Computed values

When La1 P1 Se1 in Pnma is calculated with r²SCAN+rVV10 shifted to the HSE06 gap, the long-wavelength index of refraction is 3.04, the ion-clamped dielectric constant is 9.26, the 589 nm refractive index is 3.49, the static electronic birefringence is 0.158, the Δn(589 nm) is 0.262 and the lowest photon energy with direct absorption coefficient α_dir ≥ 1 μm⁻¹ is 1.71 eV.